Calculations on monoclinic (P21/c) Hf0.5Zr0.5O2 with Sn on 6.25% of the cation sites (clamped to the polar phase's (111) plane at +2% biaxial strain, in its own lowest orientation, one quasi-random Hf15Zr15Sn2O64 cell) with r²SCAN+rVV10 yield a Q_Bader(Sn), mean of 2.60 e, a Q_Bader(Hf), mean of 2.72 e, a Q_Bader(Zr), mean of 2.68 e and a Q_Bader(O), mean of -1.35 e.